Relaxed structures from a DFT study of a Si vacancy near the interface of Al2O3 on 4H-SiC(0001)

They can include metastable forms and reference structures, such as a clean host or a free molecule. Learned potentials proposed many of the starting structures, and made any amorphous part.

A periodic cell (Al50C75H4O81Si74, net moment 2 μB), relaxed in r2SCAN:
284
Lattice="11.0974 0 0 -0.4268 11.0892 0 0.2194 0.2714 24.2736" pbc="T T T"
C 8.198 0.841 0.108
C 10.356 3.155 0.194
C 7.343 3.801 0.188
C 4.319 4.557 0.226
C 6.499 6.725 0.224
C 0.462 8.297 0.17
C 0.046 0.14 0.294
C 5.196 1.594 0.331
C 8.655 8.954 0.328
C 5.603 9.704 0.307
C 2.232 2.445 0.371
C 1.324 5.348 0.364
C 9.485 6.043 0.408
C 2.583 10.606 0.38
C 3.494 7.714 0.501
Si 6.523 0.336 0.822
Si 0.475 1.902 0.845
Si 8.634 2.569 0.764
Si 5.641 3.348 0.852
Si 7.757 5.503 0.886
Si 4.793 6.32 0.873
Si 1.729 7.12 0.882
Si 6.859 8.442 0.889
Si 0.875 9.981 0.902
Si 8.994 10.726 0.875
Si 3.496 1.192 0.999
Si 2.663 4.157 0.998
Si 10.737 4.81 1.038
Si 9.933 7.757 0.983
Si 3.962 9.461 1.198
C 6.502 0.346 2.728
C 8.621 2.548 2.706
C 3.464 1.141 2.826
C 0.497 1.84 2.751
C 5.632 3.315 2.752
C 2.664 4.112 2.846
C 7.77 5.487 2.776
C 4.863 6.403 2.841
C 1.761 7.006 2.778
C 9.898 7.731 2.838
C 6.773 8.353 2.845
C 0.886 9.978 2.78
C 8.984 10.661 2.767
C 10.742 4.774 2.868
Si 4.335 10.923 3.248
Si 1.758 0.604 3.404
Si 9.868 1.316 3.38
Si 6.916 2.06 3.366
Si 3.939 2.847 3.436
Si 0.941 3.554 3.443
Si 9.029 4.249 3.416
Si 6.072 5.025 3.412
Si 3.106 5.853 3.442
Si 8.18 7.201 3.424
Si 2.13 8.726 3.422
Si 10.287 9.464 3.422
Si 7.27 10.145 3.403
Si 0.077 6.502 3.462
C 5.502 7.68 3.52
C 5.261 7.893 5.076
C 4.337 10.871 5.185
C 1.771 0.566 5.288
C 9.888 1.307 5.282
C 6.903 2.031 5.269
C 3.93 2.789 5.312
C 0.937 3.519 5.32
C 9.034 4.245 5.307
C 6.064 4.984 5.296
C 3.069 5.757 5.32
C 0.082 6.475 5.333
C 8.202 7.199 5.305
C 2.193 8.687 5.299
C 10.313 9.444 5.304
C 7.328 10.161 5.285
Si 3.941 9.148 5.806
Si 6.466 0.295 5.87
Si 3.493 1.037 5.873
Si 0.497 1.792 5.922
Si 8.6 2.524 5.919
Si 5.641 3.268 5.92
Si 2.645 4.019 5.932
Si 10.743 4.744 5.938
Si 7.763 5.481 5.931
Si 4.793 6.223 5.896
Si 1.782 6.966 5.948
Si 9.896 7.711 5.931
Si 6.911 8.428 5.887
Si 0.923 9.928 5.922
Si 9.029 10.671 5.912
C 3.932 9.156 7.741
C 6.457 0.294 7.766
C 3.495 1.035 7.767
C 0.502 1.777 7.805
C 8.594 2.518 7.808
C 5.636 3.268 7.804
C 2.641 4.003 7.814
C 10.741 4.734 7.82
C 7.764 5.482 7.81
C 4.78 6.229 7.79
C 1.781 6.95 7.826
C 9.889 7.705 7.803
C 6.888 8.429 7.779
C 0.931 9.906 7.801
C 9.027 10.661 7.795
Si 8.155 0.787 8.42
Si 5.197 1.535 8.406
Si 2.219 2.268 8.422
Si 10.306 2.999 8.431
Si 4.353 4.497 8.428
Si 9.465 5.984 8.446
Si 6.484 6.707 8.444
Si 3.494 7.45 8.428
Si 0.496 8.179 8.444
Si 8.596 8.93 8.422
Si 5.617 9.658 8.425
Si 2.646 10.4 8.405
Si 10.746 11.134 8.426
Si 7.336 3.773 8.456
Si 1.351 5.22 8.455
C 8.133 0.775 10.32
C 5.192 1.544 10.28
C 2.219 2.27 10.335
C 10.29 2.978 10.311
C 4.347 4.486 10.327
C 9.475 5.992 10.318
C 6.482 6.699 10.328
C 3.476 7.442 10.331
C 0.497 8.16 10.334
C 8.586 8.931 10.301
C 5.604 9.653 10.34
C 2.634 10.411 10.319
C 10.746 11.113 10.311
C 7.339 3.787 10.375
C 1.343 5.196 10.361
Si 3.505 1.05 10.933
Si 0.496 1.756 10.895
Si 8.575 2.492 10.893
Si 5.634 3.257 10.918
Si 2.642 3.994 10.933
Si 10.703 4.715 10.948
Si 4.78 6.219 10.937
Si 1.768 6.917 10.947
Si 9.871 7.716 10.95
Si 3.899 9.161 10.938
Si 0.93 9.877 10.936
Si 9.012 10.647 10.893
Si 6.42 0.29 10.964
Si 7.797 5.536 11.028
Si 6.887 8.419 10.982
H 0.527 1.718 12.372
H 4.745 6.194 12.428
O 10.575 4.623 12.532
O 9.079 10.714 12.531
O 6.2 0.362 12.605
O 3.633 1.129 12.615
O 8.462 2.413 12.56
O 5.609 3.16 12.593
O 2.782 3.989 12.617
O 1.833 6.865 12.607
O 9.746 7.885 12.603
O 6.913 8.286 12.583
O 3.787 9.256 12.589
O 0.917 9.687 12.58
O 7.99 5.7 12.659
Al 4.015 2.855 13.548
Al 8.098 7.401 13.545
Al 4.257 10.82 13.472
Al 6.895 2.295 13.728
Al 9.355 4.042 13.662
Al 2 8.45 13.652
Al 10.138 9.413 13.672
Al 9.562 1.011 13.759
Al 2.544 5.359 13.935
O 10.324 2.575 14.181
O 10.467 11.08 14.421
O 7.954 0.984 14.604
O 5.109 1.871 14.633
O 7.717 3.718 14.571
O 8.676 8.88 14.607
O 2.714 10.088 14.59
O 3.917 4.32 14.729
O 2.857 7.02 14.715
O 0.453 8.731 14.726
O 2.033 1.606 14.898
Al 1.086 10.982 14.868
O 1.252 4.485 14.96
O 9.734 5.179 15.042
Al 0.712 2.73 15.095
O 5.137 10.425 15.136
O 7.614 6.782 15.229
Al 7.924 5.087 15.704
Al 6.67 11.144 15.778
Al 0.107 5.43 15.96
Al 3.799 9.549 16.049
Al 8.131 8.349 16.212
Al 4.708 1.291 16.255
Al 4.408 4.304 16.419
Al 2.8 7.094 16.474
Al 0.334 8.57 16.536
O 0.917 6.842 16.581
O 0.592 10.581 16.618
O 11 2.299 16.695
O 6.194 4.314 16.751
O 4.501 7.959 16.797
O 2.259 8.799 16.801
O 6.375 1.33 16.902
O 7.336 9.974 16.9
O 4.001 2.68 17.148
O 9.689 8.467 17.13
O 3.469 11.016 17.07
O 3.22 5.459 17.233
O 8.835 4.98 17.314
Al 0.263 0.822 17.583
O 0.309 4.65 17.613
Al 6.845 2.902 17.694
O 7.259 7.396 17.694
Al 10.029 3.494 17.774
Al 1.921 10.259 17.904
O 8.523 2.543 18.092
Al 5.602 7.761 18.166
Al 1.854 5.09 18.381
Al 8.569 6.386 18.35
O 1.859 0.896 18.464
Al 3.228 2.012 18.601
O 9.651 11.173 18.563
O 0.528 9.073 18.697
Al 7.071 10.299 18.677
O 5.523 9.434 18.901
Al 9.826 9.042 18.971
O 2.326 3.473 19.174
O 10.597 2.625 19.316
O 6.116 3.422 19.346
O 2.829 9.553 19.29
Al 9.158 1.409 19.442
O 9.764 7.186 19.361
O 4.539 1.093 19.546
O 5.236 6.479 19.498
O 7.323 0.789 19.57
O 1.726 6.409 19.57
O 8.115 9.276 19.602
Al 4.274 10.385 19.705
O 8.031 5.491 19.77
Al 1.613 8.35 19.942
Al 6.372 5.093 19.951
Al 0.975 2.889 20.196
Al 5.945 2.003 20.453
Al 9.409 6.327 20.905
Al 4.287 6.878 21.024
O 10.07 9.587 20.988
O 1.53 1.43 21.107
O 9.635 1.012 21.194
O 0.721 4.305 21.184
O 2.779 7.773 21.255
Al 1.616 5.967 21.416
Al 8.362 9.175 21.424
O 4.338 10.132 21.449
O 1.222 9.587 21.503
Al 10.844 11.211 21.465
O 4.503 2.548 21.632
O 3.488 5.372 21.555
O -0.013 7.03 21.613
O 8.19 7.376 21.68
O 7.272 2.332 21.765
O 6.406 5.091 21.795
O 5.574 7.79 21.851
O 9.287 4.765 21.992
O 7.087 10.309 22.015
Al 3.023 1.528 22.146
Al 2.825 9.428 22.246
Al 8.261 0.872 22.377
Al 7.705 3.958 22.488
Al -0.117 8.669 22.497
Al 4.068 4.095 22.642
Al 6.801 6.758 22.561
Al 10.897 4.322 22.724
Al 5.528 9.492 22.658
O 2.768 11.098 23.126
O 2.664 2.933 23.171
O 1.244 5.424 23.205
O 9.232 9.099 23.163
O -0.172 11.33 23.152
O 3.785 8.538 23.431
H 5.399 1.83 23.512
H 9.744 6.364 23.593

A periodic cell (Al50C75H4O81Si74, charge -1, net moment 1 μB), relaxed in r2SCAN:
284
Lattice="11.0974 0 0 -0.4268 11.0892 0 0.2194 0.2714 24.2736" pbc="T T T"
C 8.176 0.775 0.151
C 10.338 3.103 0.23
C 7.32 3.723 0.239
C 4.298 4.471 0.214
C 6.498 6.651 0.209
C 0.46 8.219 0.18
C 0.018 0.124 0.316
C 5.18 1.502 0.307
C 8.66 8.899 0.337
C 5.596 9.605 0.315
C 2.621 10.383 0.298
C 2.223 2.338 0.35
C 1.311 5.255 0.402
C 9.473 5.978 0.435
C 3.477 7.537 0.393
Si 6.496 0.258 0.817
Si 8.62 2.5 0.791
Si 5.61 3.254 0.841
Si 4.792 6.218 0.84
Si 0.899 9.93 0.828
Si 3.471 1.002 0.876
Si 0.464 1.858 0.879
Si 7.746 5.431 0.891
Si 1.725 7.029 0.867
Si 6.868 8.357 0.891
Si 8.989 10.67 0.903
Si 2.656 4.054 1.001
Si 9.929 7.697 0.982
Si 3.897 9.275 0.977
Si 10.721 4.743 1.062
C 6.439 0.241 2.738
C 8.604 2.485 2.736
C 3.449 1.063 2.771
C 0.488 1.809 2.785
C 5.614 3.247 2.755
C 7.766 5.43 2.791
C 4.868 6.34 2.834
C 1.806 7 2.776
C 9.903 7.684 2.848
C 0.879 9.942 2.753
C 8.969 10.608 2.798
C 2.658 4.055 2.854
C 10.746 4.739 2.896
C 6.779 8.288 2.854
Si 1.747 0.567 3.395
Si 9.861 1.266 3.401
Si 6.89 1.992 3.373
Si 3.924 2.774 3.418
Si 9.023 4.2 3.434
Si 6.067 4.963 3.412
Si 3.121 5.801 3.437
Si 8.185 7.144 3.434
Si 2.147 8.738 3.396
Si 10.286 9.416 3.427
Si 7.255 10.078 3.418
Si 4.278 10.897 3.357
Si 0.938 3.514 3.465
Si 0.089 6.474 3.469
C 5.508 7.618 3.522
C 5.264 7.851 5.084
C 4.332 10.859 5.25
C 1.771 0.535 5.293
C 9.885 1.269 5.304
C 6.9 1.99 5.281
C 3.922 2.744 5.309
C 0.935 3.487 5.341
C 9.035 4.209 5.326
C 6.062 4.942 5.303
C 3.074 5.719 5.321
C 0.092 6.447 5.343
C 8.206 7.16 5.319
C 2.215 8.671 5.273
C 10.317 9.407 5.314
C 7.32 10.121 5.304
Si 3.953 9.117 5.83
Si 6.472 0.264 5.902
Si 3.48 1.014 5.907
Si 0.495 1.76 5.936
Si 8.598 2.488 5.934
Si 5.635 3.227 5.925
Si 2.645 3.983 5.938
Si 7.762 5.444 5.944
Si 4.796 6.184 5.904
Si 1.796 6.936 5.942
Si 9.899 7.678 5.943
Si 6.914 8.387 5.901
Si 0.927 9.903 5.924
Si 9.028 10.633 5.926
Si 10.745 4.715 5.952
C 6.46 0.267 7.79
C 3.49 1.012 7.792
C 0.502 1.751 7.821
C 8.593 2.491 7.824
C 5.634 3.239 7.812
C 2.642 3.977 7.823
C 10.741 4.711 7.834
C 7.763 5.455 7.824
C 4.782 6.201 7.801
C 1.787 6.931 7.826
C 9.891 7.679 7.817
C 6.891 8.399 7.796
C 3.934 9.128 7.758
C 0.936 9.877 7.808
C 9.029 10.631 7.809
Si 8.159 0.76 8.44
Si 5.197 1.512 8.425
Si 2.216 2.247 8.444
Si 10.305 2.976 8.447
Si 4.354 4.471 8.44
Si 3.497 7.423 8.443
Si 8.599 8.904 8.442
Si 5.621 9.63 8.444
Si 2.646 10.375 8.423
Si 10.747 11.107 8.44
Si 7.333 3.748 8.472
Si 1.355 5.2 8.463
Si 9.464 5.961 8.462
Si 6.485 6.679 8.461
Si 0.498 8.153 8.458
C 8.136 0.756 10.333
C 5.194 1.527 10.294
C 10.289 2.963 10.329
C 4.347 4.468 10.337
C 9.474 5.98 10.333
C 6.484 6.68 10.347
C 3.478 7.423 10.345
C 8.589 8.914 10.322
C 2.636 10.392 10.332
C 10.748 11.092 10.326
C 2.219 2.255 10.352
C 7.337 3.772 10.391
C 1.346 5.183 10.368
C 0.5 8.14 10.352
C 5.605 9.632 10.354
Si 0.496 1.738 10.911
Si 8.57 2.474 10.913
Si 5.632 3.241 10.941
Si 9.013 10.632 10.922
Si 6.421 0.273 10.979
Si 3.507 1.034 10.952
Si 2.642 3.98 10.952
Si 10.705 4.705 10.959
Si 4.781 6.199 10.951
Si 1.773 6.9 10.97
Si 9.872 7.704 10.983
Si 6.889 8.402 11.002
Si 3.901 9.144 10.959
Si 0.933 9.858 10.956
Si 7.802 5.522 11.053
H 0.529 1.7 12.386
H 4.743 6.174 12.441
O 10.582 4.649 12.541
O 6.198 0.338 12.609
O 3.634 1.118 12.624
O 8.441 2.396 12.569
O 5.596 3.16 12.61
O 2.777 3.997 12.63
O 1.851 6.854 12.631
O 9.75 7.891 12.634
O 6.916 8.276 12.601
O 3.785 9.244 12.606
O 0.926 9.67 12.597
O 9.077 10.719 12.556
O 8.009 5.698 12.683
Al 4.274 10.812 13.497
Al 3.975 2.863 13.586
Al 8.099 7.428 13.6
Al 9.352 4.121 13.69
Al 2.019 8.482 13.69
Al 10.158 9.416 13.736
Al 9.562 1.044 13.769
Al 6.899 2.329 13.76
Al 2.563 5.426 13.94
O 10.322 2.624 14.156
O 10.505 11.12 14.405
O 7.956 1.013 14.624
O 5.099 1.899 14.644
O 7.723 3.762 14.572
O 2.727 10.145 14.591
O 3.916 4.371 14.741
O 2.897 7.094 14.723
O 8.683 8.892 14.653
O 2.054 1.725 14.836
O 0.473 8.723 14.776
O 1.251 4.587 14.943
Al 1.129 11.085 14.861
Al 0.712 2.838 15.064
O 9.735 5.252 15.065
O 5.188 10.414 15.115
O 7.564 6.823 15.265
Al 7.847 5.127 15.735
Al 6.677 11.174 15.817
Al 0.123 5.539 15.96
Al 3.86 9.621 16.077
Al 4.699 1.405 16.287
Al 8.095 8.387 16.286
Al 4.419 4.402 16.438
Al 2.9 7.199 16.488
O 1.025 6.891 16.643
Al 0.407 8.625 16.618
O 0.626 10.677 16.594
O 11.013 2.438 16.651
O 6.209 4.352 16.706
O 4.568 8.046 16.804
O 6.355 1.366 16.888
O 2.334 8.899 16.858
O 7.386 10.038 16.946
O 3.476 11.115 17.017
O 9.714 8.463 17.134
O 4.03 2.793 17.189
O 3.26 5.567 17.247
O 8.762 5.065 17.313
Al 0.268 0.949 17.51
O 0.259 4.768 17.603
Al 6.847 2.92 17.651
Al 9.95 3.611 17.707
O 7.211 7.517 17.812
O 8.516 2.549 17.922
Al 1.949 10.468 17.88
O 1.859 1.115 18.346
Al 1.811 5.284 18.341
Al 8.501 6.434 18.402
Al 5.423 7.825 18.382
O 10.119 0.249 18.494
O 0.609 9.011 18.607
Al 3.224 2.178 18.655
Al 7.174 10.325 18.75
Al 9.945 8.923 18.937
O 5.587 9.586 19.007
O 2.281 3.666 19.125
O 10.418 2.874 19.296
O 6.199 3.375 19.322
Al 9.178 1.491 19.399
O 9.762 7.17 19.398
O 2.609 10.058 19.447
O 5.496 6.258 19.485
O 7.386 0.85 19.57
O 4.547 1.155 19.576
O 3.761 7.926 19.596
O 1.638 6.484 19.653
Al 1.981 8.356 19.728
O 8.363 9.413 19.686
O 8.173 5.382 19.8
Al 4.237 10.401 19.849
Al 0.828 3.176 20.048
Al 6.527 4.97 20
Al 5.975 1.986 20.429
Al 4.417 6.875 20.804
Al 9.379 6.237 20.935
O 1.285 1.798 20.957
O 9.646 1.007 21.143
O 0.624 4.456 21.176
O 10.459 9.631 21.172
O 4.376 2.698 21.532
Al 1.468 6.076 21.455
Al 8.578 9.204 21.494
Al 0.311 0.317 21.56
O 3.399 5.628 21.61
O 1.783 8.38 21.587
O 4.332 10.243 21.641
O 8.21 7.39 21.656
O 7.221 2.276 21.818
O 6.452 5.056 21.824
O 10.872 6.828 21.784
O 5.627 7.79 21.776
Al 2.822 1.636 21.863
O 7.187 10.265 22.042
O 1.802 11.061 22.033
O 9.22 4.668 22.072
Al 8.335 0.852 22.377
Al 6.826 6.75 22.52
Al 0.05 8.467 22.461
Al 7.666 3.887 22.556
Al 3.931 4.173 22.593
Al 5.612 9.448 22.597
Al 2.788 9.704 22.592
Al 10.859 4.301 22.741
O 10.999 0.549 23.216
O 2.605 2.875 23.157
O 1.247 5.351 23.247
O 9.308 9.048 23.2
O 3.764 8.314 23.299
H 5.399 1.762 23.484
H 9.741 6.306 23.622

A periodic cell (Al50C75H4O81Si74, charge -2, net moment 2 μB), relaxed in r2SCAN:
284
Lattice="11.0974 0 0 -0.4268 11.0892 0 0.2194 0.2714 24.2736" pbc="T T T"
C 8.195 0.794 0.137
C 10.35 3.117 0.225
C 7.326 3.735 0.239
C 4.301 4.491 0.214
C 6.503 6.666 0.213
C 0.47 8.229 0.185
C 0.03 0.131 0.317
C 5.188 1.514 0.305
C 2.23 2.353 0.347
C 8.674 8.908 0.334
C 5.613 9.625 0.312
C 2.634 10.384 0.315
C 1.324 5.277 0.403
C 9.478 5.987 0.437
C 3.507 7.606 0.448
Si 6.517 0.271 0.811
Si 8.631 2.513 0.788
Si 5.612 3.266 0.84
Si 0.914 9.939 0.846
Si 3.472 1.006 0.874
Si 0.472 1.865 0.876
Si 7.748 5.444 0.893
Si 4.791 6.25 0.852
Si 1.747 7.051 0.885
Si 6.87 8.382 0.882
Si 8.999 10.68 0.897
Si 2.661 4.067 1.001
Si 9.938 7.706 0.986
Si 10.731 4.756 1.064
Si 3.944 9.361 1.177
C 6.49 0.294 2.73
C 8.616 2.5 2.733
C 3.45 1.066 2.763
C 0.492 1.806 2.782
C 5.615 3.255 2.752
C 7.761 5.437 2.792
C 4.862 6.346 2.84
C 1.761 6.961 2.788
C 0.85 9.938 2.762
C 8.967 10.612 2.793
C 2.659 4.052 2.854
C 10.737 4.732 2.897
C 9.894 7.684 2.85
C 6.774 8.299 2.853
Si 4.32 10.861 3.232
Si 1.755 0.551 3.384
Si 9.863 1.269 3.392
Si 6.905 2.006 3.362
Si 3.924 2.765 3.408
Si 9.022 4.203 3.429
Si 6.06 4.968 3.409
Si 3.105 5.802 3.436
Si 8.177 7.152 3.429
Si 2.126 8.701 3.392
Si 10.277 9.421 3.423
Si 7.256 10.098 3.405
Si 0.936 3.51 3.458
Si 0.076 6.462 3.468
C 5.503 7.625 3.519
C 5.255 7.849 5.08
C 4.329 10.835 5.19
C 1.766 0.525 5.287
C 9.881 1.267 5.3
C 6.896 1.99 5.276
C 3.92 2.738 5.303
C 0.931 3.482 5.339
C 9.028 4.207 5.324
C 6.056 4.94 5.303
C 3.065 5.715 5.324
C 0.078 6.439 5.347
C 8.197 7.159 5.318
C 2.188 8.653 5.291
C 10.305 9.404 5.315
C 7.317 10.12 5.297
Si 3.933 9.112 5.799
Si 6.455 0.256 5.872
Si 3.486 0.994 5.872
Si 0.494 1.751 5.925
Si 8.592 2.485 5.926
Si 5.63 3.223 5.916
Si 2.642 3.977 5.929
Si 10.738 4.709 5.947
Si 7.755 5.442 5.938
Si 4.787 6.182 5.896
Si 1.78 6.933 5.944
Si 9.891 7.675 5.938
Si 6.905 8.388 5.891
Si 0.919 9.889 5.919
Si 9.021 10.63 5.918
C 3.926 9.124 7.746
C 6.45 0.262 7.775
C 3.489 1.003 7.773
C 0.497 1.745 7.816
C 8.587 2.487 7.821
C 5.629 3.236 7.808
C 2.637 3.971 7.819
C 10.735 4.705 7.835
C 7.757 5.452 7.822
C 4.775 6.198 7.798
C 1.778 6.921 7.831
C 9.884 7.676 7.817
C 6.884 8.397 7.791
C 0.926 9.874 7.809
C 9.021 10.628 7.807
Si 8.149 0.755 8.428
Si 5.191 1.506 8.411
Si 2.215 2.238 8.429
Si 10.3 2.97 8.441
Si 4.348 4.467 8.432
Si 3.489 7.421 8.433
Si 8.591 8.901 8.436
Si 5.611 9.627 8.431
Si 2.64 10.37 8.41
Si 10.74 11.103 8.434
Si 7.327 3.744 8.465
Si 1.349 5.193 8.46
Si 9.458 5.957 8.458
Si 6.479 6.677 8.454
Si 0.492 8.149 8.454
C 8.128 0.752 10.327
C 5.188 1.524 10.286
C 2.215 2.249 10.345
C 10.284 2.958 10.326
C 4.342 4.464 10.333
C 9.469 5.977 10.332
C 6.479 6.677 10.345
C 3.472 7.42 10.341
C 8.583 8.911 10.319
C 5.598 9.628 10.348
C 2.63 10.389 10.326
C 10.741 11.089 10.323
C 7.332 3.769 10.388
C 1.341 5.178 10.368
C 0.494 8.136 10.351
Si 3.503 1.03 10.944
Si 0.492 1.734 10.904
Si 8.564 2.47 10.906
Si 5.626 3.236 10.933
Si 2.638 3.975 10.946
Si 4.775 6.195 10.944
Si 0.928 9.856 10.949
Si 9.007 10.63 10.916
Si 6.414 0.269 10.971
Si 10.7 4.7 10.954
Si 7.797 5.519 11.049
Si 1.768 6.896 10.966
Si 9.867 7.701 10.98
Si 6.883 8.399 10.998
Si 3.894 9.141 10.951
H 0.527 1.698 12.38
H 4.736 6.17 12.436
O 10.579 4.646 12.538
O 6.192 0.334 12.603
O 3.632 1.116 12.619
O 8.436 2.391 12.565
O 5.592 3.156 12.606
O 2.775 3.993 12.627
O 1.848 6.852 12.629
O 9.745 7.891 12.634
O 6.912 8.274 12.598
O 3.778 9.24 12.602
O 0.922 9.671 12.592
O 9.071 10.718 12.553
O 8.006 5.695 12.681
Al 4.27 10.81 13.492
Al 3.972 2.86 13.581
Al 8.096 7.429 13.598
Al 9.347 4.123 13.686
Al 2.02 8.485 13.683
Al 10.154 9.419 13.731
Al 9.557 1.045 13.762
Al 6.896 2.329 13.755
Al 2.562 5.427 13.935
O 10.316 2.625 14.155
O 10.499 11.123 14.402
O 7.952 1.013 14.621
O 5.094 1.899 14.643
O 7.72 3.763 14.569
O 2.728 10.147 14.586
O 3.914 4.37 14.74
O 2.898 7.095 14.72
O 8.682 8.892 14.654
O 2.047 1.722 14.83
O 0.474 8.737 14.774
O 1.249 4.587 14.939
Al 1.124 11.08 14.859
Al 0.708 2.838 15.061
O 9.735 5.251 15.062
O 5.189 10.411 15.11
O 7.564 6.823 15.264
Al 7.848 5.127 15.737
Al 6.674 11.175 15.817
Al 0.123 5.54 15.958
Al 3.861 9.622 16.075
Al 4.696 1.41 16.289
Al 8.097 8.392 16.291
Al 4.417 4.404 16.438
Al 2.896 7.201 16.486
O 1.02 6.899 16.63
Al 0.405 8.631 16.62
O 0.627 10.682 16.593
O 11.017 2.443 16.651
O 6.209 4.351 16.706
O 4.567 8.047 16.803
O 6.355 1.372 16.884
O 2.334 8.902 16.851
O 7.384 10.043 16.947
O 3.476 11.117 17.009
O 9.715 8.472 17.139
O 4.027 2.796 17.192
O 3.255 5.569 17.245
O 8.768 5.076 17.311
Al 0.275 0.956 17.512
O 0.264 4.773 17.602
Al 6.847 2.92 17.66
Al 9.955 3.619 17.713
O 7.21 7.522 17.81
O 8.519 2.56 17.922
Al 1.952 10.467 17.881
O 1.866 1.115 18.343
Al 1.814 5.284 18.352
Al 8.502 6.442 18.405
Al 5.416 7.831 18.39
O 10.124 0.257 18.492
O 0.617 9.016 18.605
Al 3.227 2.179 18.666
Al 7.172 10.329 18.756
Al 9.955 8.93 18.956
O 5.584 9.593 19.008
O 2.282 3.667 19.128
O 10.426 2.879 19.297
O 6.197 3.381 19.325
Al 9.183 1.494 19.404
O 9.764 7.174 19.399
O 2.618 10.058 19.444
O 5.501 6.262 19.485
O 7.391 0.858 19.561
O 4.551 1.158 19.575
O 3.766 7.923 19.589
O 1.638 6.492 19.651
Al 1.989 8.361 19.742
O 8.364 9.416 19.684
O 8.177 5.384 19.796
Al 4.24 10.405 19.872
Al 6.53 4.976 20.007
Al 0.831 3.184 20.064
Al 5.967 1.998 20.444
Al 4.421 6.882 20.81
Al 9.378 6.243 20.94
O 1.296 1.799 20.955
O 9.654 1.008 21.14
O 0.631 4.474 21.177
O 10.467 9.627 21.154
O 4.384 2.7 21.531
Al 1.475 6.106 21.468
Al 8.572 9.208 21.498
Al 0.324 0.313 21.56
O 3.404 5.629 21.602
O 1.796 8.356 21.598
O 8.203 7.394 21.651
O 4.336 10.254 21.655
O 7.229 2.286 21.81
O 6.458 5.062 21.825
O 10.866 6.836 21.787
O 5.622 7.797 21.778
Al 2.828 1.631 21.876
O 7.188 10.272 22.033
O 1.81 11.051 22.021
O 9.225 4.674 22.068
Al 8.339 0.852 22.377
Al 6.82 6.761 22.529
Al 0.056 8.474 22.472
Al 7.673 3.894 22.561
Al 3.931 4.181 22.599
Al 5.597 9.45 22.638
Al 10.868 4.323 22.746
Al 2.806 9.727 22.668
O 2.605 2.887 23.148
O 11.015 0.538 23.212
O 1.258 5.371 23.247
O 9.319 9.05 23.192
O 3.787 8.335 23.343
H 5.404 1.769 23.483
H 9.743 6.316 23.623
